DFT results

At the r2SCAN + one-dimensional multiphonon theory with HSE06 coupling level, the F interstitial paired with a Si-on-C antisite in 4H-SiC (at the h site of C, total magnetic moment 1 μ_B for q = 0 and 0 μ_B for q = -1) (remark: one charge is never the lowest (negative U); from an extrapolated curve; other routes probably dominate; near or past the s-wave limit, so it only shows fast capture; such values missed their lab check badly, and real capture can be far faster) shows a σ_p (direct multiphonon, 300 K, q = -1) of 6.5e-14 cm².
At the r2SCAN + one-dimensional multiphonon theory with HSE06 coupling level, substitutional Se in cubic diamond (C) (spin state with total moment 0 μB for defect charge 0 and 1 μB for defect charge -1, metastable form of the defect at charge 0) (remark: one charge would lose its carrier to a band; such values missed their lab check badly, and real capture can be far faster) shows a direct multiphonon electron capture cross-section at room temperature, charge state 0 of 1.3e-18 cm².
At the DD-r2SCAN + one-dimensional multiphonon theory with HSE06 coupling level, a vacancy on the O sublattice paired with a Si substitutional on Hf in ordered Hf0.5Zr0.5O2 (Pc) (O site, 2 Hf + 1 Zr neighbours at a mean 2.11 Å, net moment 1 μB at charge -1 and 0 μB at charge -2) (remark: it has rearranged away from the named sites; a lower electronic state was found; such values missed their lab check badly, and real capture can be far faster) shows a direct multiphonon electron capture cross-section at room temperature, charge state -1 of 2e-16 cm².
At the HISS + one-dimensional multiphonon theory with HSE06 coupling level, a Hf substitutional on Si paired with a F substitutional on O in alpha-quartz SiO2 (P3_221) (spin state with total moment 1 μB for defect charge 0 and 0 μB for defect charge -1, metastable form of the defect at charge -1) (remark: it has rearranged away from the named sites; one charge is never the lowest (negative U); one vibration describes it poorly; such values missed their lab check badly, and real capture can be far faster) shows a direct multiphonon electron capture cross-section at room temperature, charge state 0 of 4.1e-17 cm².
According to HSE06 + one-dimensional multiphonon theory, an O interstitial paired with a Hf substitutional on In in monoclinic InGaZnO4 (P2/m) (ordered cation arrangement, at the In site with 6 O nearest neighbours, mean distance 2.19 Å, net magnetization 1 μB in charge state 0 and 0 μB in charge state -1) (remark: one charge is never the lowest (negative U); from an extrapolated curve; other routes probably dominate; such values missed their lab check badly, and real capture can be far faster) has a σ_p (direct multiphonon, 300 K, q = -1) of 2.2e-17 cm², a σ_p (direct multiphonon, 150 K, q = -1) of 9.4e-18 cm², a σ_p (direct multiphonon, 450 K, q = -1) of 5.7e-17 cm², a hole capture coefficient C_p at room temperature by direct multiphonon capture, initial charge state -1 of 1.8e-10 cm³/s and an E_a(σ_p) near 300 K, q = -1 before capture of 0.05 eV.
According to DD-r2SCAN + one-dimensional multiphonon theory with HSE06 coupling, substitutional C paired with substitutional Bi in diamond-cubic Ge (Fd-3m) (spin-polarized, total moment 1 μB at charge state 0 and 0 μB at charge state -1) (remark: from an extrapolated curve; such values missed their lab check badly, and real capture can be far faster) has a direct multiphonon electron capture cross-section at room temperature, charge state 0 of 4.9e-14 cm².
According to DD-r2SCAN + one-dimensional multiphonon theory with HSE06 coupling, a Si interstitial paired with substitutional Bi in c-Si (spin state with total moment 1 μB for defect charge +2 and 0 μB for defect charge +1, metastable form of the defect at charge +1) (remark: one charge is never the lowest (negative U); it has rearranged away from the named sites; the pair isn't bound at some charges; from an extrapolated curve; such values missed their lab check badly, and real capture can be far faster) has a σ_p (direct multiphonon, 300 K, q = +1) of 1.1e-16 cm².
According to r2SCAN + one-dimensional multiphonon theory with HSE06 coupling, a Cl substitutional on O in cubic Cu2O (Pn-3m) (spin state with total moment 1 μB for defect charge 0 and 0 μB for defect charge -1, metastable form of the defect at charge -1) (remark: it has rearranged away from the named sites; one charge is never the lowest (negative U); near or past the s-wave limit, so it only shows fast capture; such values missed their lab check badly, and real capture can be far faster) has a direct multiphonon electron capture cross-section at room temperature, charge state 0 of 5e-14 cm².
According to r2SCAN + one-dimensional multiphonon theory with HSE06 coupling, the Cu interstitial in alpha-Al2O3 (spin-polarized, total moment 1 μB at charge state +2 and 0 μB at charge state +1) (remark: from an extrapolated curve; other routes probably dominate; such values missed their lab check badly, and real capture can be far faster) has a σ_p (direct multiphonon, 300 K, q = +1) of 3.6e-24 cm².
According to DD-r2SCAN + one-dimensional multiphonon theory with HSE06 coupling, a Te substitutional on O in c-In2O3 (spin state with total moment 0 μB for defect charge +6 and 1 μB for defect charge +5, metastable form of the defect at charge +6) (remark: it has rearranged away from the named sites; a lower state was found; one charge is never the lowest (negative U); an unsure charge correction; one vibration describes it poorly; from an extrapolated curve; other routes probably dominate; such values missed their lab check badly, and real capture can be far faster) has a direct multiphonon electron capture cross-section at room temperature, charge state +6 of 5.2e-15 cm².
According to HISS + one-dimensional multiphonon theory with HSE06 coupling, a Zn substitutional on Ga paired with a Fe substitutional on Ga in alpha-GaN (spin state with total moment 4 μB for defect charge 0 and 5 μB for defect charge -1, metastable form of the defect at charge 0) (remark: from an extrapolated curve; near or past the s-wave limit, so it only shows fast capture; such values missed their lab check badly, and real capture can be far faster) has a σ_p (direct multiphonon, 300 K, q = -1) of 1e-13 cm².
At the r2SCAN + one-dimensional multiphonon theory with HSE06 coupling level, a Cu substitutional on Al in rhombohedral perovskite LaAlO3 (spin-polarized, total moment 0 μB at charge state +2 and 1 μB at charge state +1) (remark: the spin is unsure; one charge would lose its carrier to a band; the carrier changes its orbital on the way; such values missed their lab check badly, and real capture can be far faster) shows a σ_p (direct multiphonon, 300 K, q = +1) of 6.4e-20 cm².